Calculated properties

Q: What does r²SCAN give for the (100) surface of TiW7 (P4/mmm) (terminated by TiW3 over 4 W and, on the other side, terminated by 4 W over TiW3)?
A: The mean surface energy γ is 3.38 J/m² and the average tensile surface stress (τ_11 + τ_22)/2 is 4.4 N/m.

Task: estimate the HSE06 result for the (01-12) surface of NaSr3SbO6 (R-3c) (terminated by half a plane of NaSr over O, from the bulk band edges).
Answer: ionisation energy 4.0 eV

Q: What does r²SCAN give for the (0001) surface of Ca3(BO3)2 (R-3c) (ending in BO3 over 3 Ca, from the bulk band edges)?
A: The ionisation energy is 5.7 eV.

Q: What does r2SCAN with HSE06 band edges give for aluminum-site magnesium (MgAl) in Al2SiO5 (Pnnm) (4e (0, 0, 0.24), under optimal growth conditions for forming this defect) (remark: further charges may be stable)?
A: The formation energy (charge 0, Fermi level at VBM) is 1.12 eV and the formation energy (charge -1, Fermi level at VBM) is 3.37 eV.

Q: What does r²SCAN give for the (103) surface of Sr3Fe2O7 (I4/mmm) (ending in half a plane of FeO over half a plane of Sr, O, half a plane of FeO and O)?
A: The work function φ is 4.6 eV.

Q: What does HSE06 give for a hydrogen interstitial defect (H_i) in B4 ZnO?
A: The trap depth E_c − E_t (+/0) is 0.03 eV.
As measured, ZnO (P63mc) has a defect level below the conduction band of 53 meV, or 0.053 eV (for H, donor, bond-centred interstitial).

Task: estimate the r²SCAN result for the (110) surface of orthorhombic La2Ti2O7 (Cmc2_1) (terminated by O over Ti and O).
Answer: isotropic part of the surface stress tensor (positive for tension) 1.4 N/m

Task: estimate the r²SCAN result for the (10-1) surface of RbSO2F (P2_1/m) (terminated by S over 2 O).
Answer: isotropic part of the surface stress tensor (positive for tension) 0.1 N/m

Task: estimate the r²SCAN result for a random substitutional alloy of Nb3Te0.5Sb0.5 (Pm-3n).
Answer: mixing enthalpy -10.6 meV/atom, solid-solution interaction parameter W -0.169 eV per shared site, density ρ 9.14 g/cm³ and relative volume deviation from Vegard's law -0.2 %

Task: estimate the r2SCAN+rVV10 with HSE06 band edges result for Se vacancy in Ba2TeSe2 (I4/mmm) (in the growth that favours it most) (remark: further charges may be stable).
Answer: defect formation energy E^f for a mid-gap Fermi level 1.15 eV

Q: What does r²SCAN give for a random substitutional alloy of Co21Ga1.5Ti0.5B6 (Fm-3m)?
A: The mixing enthalpy is -0.3 meV/atom, the solid-solution interaction parameter W is -0.024 eV per shared site, the spin magnetisation per atom is 0.90 μB/atom, the density ρ is 8.45 g/cm³ and the relative volume deviation from Vegard's law is 0.0 %.

Task: estimate the r2SCAN+rVV10 result for AlSe (C2/m).
Answer: E_exfol 13.7 meV/Å^2, E_exf 48 meV/atom, ionization potential (IP) of the isolated layer 5.50 eV and 1L electron affinity 3.14 eV